DFT results

We ran MACE-MPA-0 (machine-learned potential) on CuAu-ordered Ga2AsP in P-4m2 and found that its K_0 is 76 GPa.